| formula | space group | expt. | functional | remark | result |
|---|---|---|---|---|---|
| VWB4 | P-6m2 | - | PET-OMat-S (machine-learned potential) | - | volume per atom 8.8 Å^3/atom |
| β1-Cu3Al | Fm-3m | - | WC | - | DOS within ~0.2 eV of E_F 0.264 states/eV per atom; average v_F 11.90 10⁵ m/s |
| beta-silver iodide | P63mc | static permittivity = 7 (β, wurtzite) | DFT (PBEsol) | doubtful | static dielectric constant 6.9 |
| ZrSiO4 | Pmc21 | ZrSiO4 (phase not stated): formation enthalpy = -2033.4 kJ/mol (298 K) | RPBE | - | formation energy per atom -2.68 eV per atom |